DFT results

- SnAl2ZrO6 (space group R32), at a pressure of 4.5 GPa: PBEsol cell length a 5.238 Å, lattice constant c 12.65 Å, ρ 5.964 g/cm3, mean nearest-neighbour distance 1.948 Å, average Sn-site bond length (3 nearest neighbors) 2.330 Å
- ordered TiSi0.5Ge0.5 (space group P-6m2), +2% isotropic strain within the (11-20) plane: PBEsol (remark: doubtful) density of states N(E) averaged over approximately EF ± 0.2 eV 0.579 states/eV per atom
- fluorite-type Al2Cu, +3% isotropic strain within the (001) plane: PBE density of states N(E) averaged over approximately EF ± 0.2 eV 0.305 states/eV per atom, mean carrier speed at the Fermi energy 10.75 10⁵ m/s, E_strained − E_unstrained 13.16 meV atom⁻¹, mean in-plane stress (negative in compression) 4.592 GPa
- Mg2Pb3S4Se (space group Imm2), +2.25% [001]/[100] shear strain: PET-OMat-S (machine-learned potential) E_strained − E_unstrained -1.810 meV atom⁻¹, shear stress 0.089 GPa
- GeO2 (space group Pccn), +4.5% biaxial strain in the (001) plane: r²SCAN distance from Ge to its farthest first-shell neighbor 1.764 Å, ε⊥ (normal to the (001) plane) -5.398 %
- lanthanum scandate (space group P3m1): PBEsol ε(0) 23.7 [observed: LaScO3 (Pnma): static permittivity 30 (298 K)]
- Ga4PN3 (space group P-43m), at a pressure of 5 GPa: LDA mean atomic volume 12.6 Å³/atom
- ordered Mg0.25Zn0.75S0.5Se0.5 (space group P3m1): MACE-MPA-0 (machine-learned potential) min. optical phonon freq. at Γ (imag. as negative) 44.15 1/cm
- pyrite platinum diphosphide: HSE06 calculated Eg 1.80 eV
- CdMnS2 (space group R3m): LDA (remark: not the ground state; doubtful: it includes the strain energy of another functional's geometry) formation energy per atom -0.42 eV/atom
- GeCrTe3, isolated sheet: PW91 net magnetization 0.60 Bohr magnetons per atom
- ordered Hf0.5Zr0.5Se2 (space group P-4m2): PBEsol min. optical phonon freq. at Γ (imag. as negative) -51.51 1/cm
- TaW5N6 (space group Pm): r²SCAN min. W–1NN distance 2.160 Å, distance from W to its farthest first-shell neighbor 2.235 Å
- NbTaSe2Te2 (space group P-6m2): PBEsol density of states N(E) averaged over approximately EF ± 0.2 eV 1.054 states/eV per atom
- Mg2TiGeO6 (space group R3), +2.4% isotropic strain within the (0001) plane: rigid-ion Morse (force field) E_strained − E_unstrained 15.31 meV atom⁻¹, mean in-plane stress (negative in compression) 9.654 GPa
- TiMoN (space group I41md), uniaxially strained by -2.4% along [100]: SCAN density of states N(E) averaged over approximately EF ± 0.2 eV 0.731 states/eV per atom
- TaVMoO8 (space group Cm), -4.5% isotropic strain within the (100) plane: r²SCAN reciprocal of the direction-averaged inverse hole effective mass 2.213 m0, E_strained − E_unstrained 51.56 meV atom⁻¹, mean in-plane stress (negative in compression) -14.61 GPa
- Ca2Cd2O3S (space group P4/mmm): PBEsol formation energy per atom -1.72 eV/atom
- Ga4PAsSb2 (space group Cm): PET-OMAD-S (machine-learned potential) mean atomic volume 24.7 Å³/atom
- TaSnS4, isolated sheet: BLYP density of states N(E) averaged over approximately EF ± 0.2 eV 0.412 states/eV per atom
- MoNbCN (space group Pm): PBEsol mean atomic volume 10.4 Å³/atom
- Nb4BCTe2 (space group P-3m1): PBEsol ρ 8.400 g/cm3, mean nearest-neighbour distance 2.402 Å, cell length a 3.429 Å, lattice constant c 12.61 Å, average Te-site bond length (6 nearest neighbors) 2.873 Å
- ZrTi2N3 (space group Immm), -1% isotropic strain within the (001) plane: r²SCAN density of states N(E) averaged over approximately EF ± 0.2 eV 0.407 states/eV per atom, E_strained − E_unstrained 3.952 meV atom⁻¹, mean in-plane stress (negative in compression) -5.854 GPa
- MgCdZnO3 (space group P3m1): PBEsol elastic stiffness c44 21.13 GPa, ν_VRH 0.391, longitudinal sound speed in the polycrystalline material 5.427 km s⁻¹, polycrystalline transverse sound velocity 2.295 km s⁻¹, θD from elastic constants 327.0 K